ordered Si0.25Ge0.75 (space group R3m) by HSE06 hybrid DFT -> calculated bandgap 1.05 eV
P2Te (space group P2_1/m) by HSE06+D3(BJ) (remark: doubtful) -> calculated bandgap 0.26 eV
Ni5Nb (space group F-43m) by HSE06 hybrid DFT -> calculated bandgap 0.00 eV
Pb2Nb2O7 (space group Cmc21) by HISS -> calculated bandgap 4.30 eV
Li2AgPS4 (space group I-42m), sheared by +4.5% between the [100] and [001] axes by M06-2X -> calculated bandgap 5.62 eV
SnMg2O4 (space group Cmc2_1) by DD-PBE0+SOC -> calculated bandgap 5.37 eV
Zn5S4Te (space group P3m1), -3% uniaxial strain along [1-100] by DFT-LDA (remark: doubtful: the gap is so narrow that the bands may be crossed or inverted) -> calculated bandgap 0.05 eV
C4Nb5Mo3 (space group Cm) by vdW-DF-cx -> calculated bandgap 0.00 eV
TaSc2AsO8 (space group Cmmm) by HSE06 hybrid DFT -> calculated bandgap 3.03 eV
TlCsSe (space group C2/m) by TPSSh -> calculated bandgap 1.90 eV
KB2NbO6 (space group R-3) by evGW0@r2SCAN -> calculated bandgap 5.23 eV
HgO (space group Pm-3n), lattice parameters set to CdO values by TASK -> calculated bandgap 0.00 eV; vs experiment: unstrained HgO (montroydite, Pnma): band gap = 1.9 eV